Simulation summary

TS of the ligand exchange Si(CH3)3(OCH3)(g) + Al(CH3)3(g) → Si(CH3)4(g) + Al(CH3O)(CH3)2(g), on the S = 0 spin surface by ωB97X-D3(BJ) -> breaking silicon–oxygen bond distance 1.89 angstrom, Mayer bond index of the breaking Si···O bond 0.57, breaking aluminum–carbon bond distance 2.08 angstrom, Mayer bond index of the breaking Al···C bond 0.62, Si···C separation in the nascent bond 2.31 angstrom, BO_Mayer(Si–C) of the forming bond 0.52
CoFe in Pm-3m, [111] tensile deformation with full transverse and shear relaxation by DFT-PBEsol (remark: past the first instability in PBEsol) -> transverse strain along [1-10] at 20% tensile strain -4.2 %, transverse strain along [1-10] at 22.5% tensile strain -4.6 %, transverse strain along [1-10] at 25% tensile strain -5.1 %, transverse strain along [1-10] at 27.5% tensile strain -5.6 %, transverse strain along [1-10] at 30% tensile strain -6.1 %, transverse strain along [1-10] at 32.5% tensile strain -6.6 %
reaction Ir(CH2CHCHCH2)(Cp)* → Ir(cyclo[CCHCHCHCH])(CH2CHCHCH2)* + H* on Ir(211) precovered with 7.7 NH per nm², periodic surface cell of 1.82 square nanometres by r²SCAN+rVV10//rev-vdW-DF2 (remark: the same calculation in rev-vdW-DF2 missed its lab check on clean surfaces' barriers) -> transition-state energy relative to the adsorbed reactant 1.18 eV, ETS(covered) − ETS(clean), both relative to the gas phase 3.52 eV
aqueous [Ru(C2H3O2)2(OH)(H2O)3], octahedral, doublet, ligand bound by 2 carboxyl O; ligand, in any protonation state: acetate by ωB97M-V/SMD//B3LYP-D4 with no outer waters -> HOMO eigenvalue -8.967 eV, lowest virtual orbital energy εL (possibly a diffuse state) -0.318 eV, implicit solvation energy -125.8 kJ mol⁻¹, dipole magnitude 5.48 D